Computed values

Q: What does MS2 give for AlTaNi2 (space group P4/mmm, no. 123)?
A: The density of states N(E) averaged over approximately EF ± 0.2 eV is 0.688 states/eV per atom.

Task: estimate the LDA result for V3PdCu (space group I4mm, no. 107) (remark: doubtful: it includes the strain energy of another functional's geometry).
Answer: heat of formation -0.10 eV atom⁻¹